Simulation summary

Crystal; Case; Method; Remark; Isotropic ¹¹⁹Sn hyperfine coupling constant A_iso [MHz]; ¹¹⁹Sn dipolar hyperfine coupling T (A∥ = a_iso + 2T) [MHz]
tetragonal rutile SnO2; nearest-neighbor In(Sn)–Nb(Sn) pair, charge +1, spin 1/2, about Cs symmetry, nucleus: Sn with 6 O at 2.05 to 2.11 Å, 4.9 Å from the atom with the most spin, mean of 2 alike; PBEsol on HSE06 geometries; the isotropic part lacks core polarization; 22.3; -0.22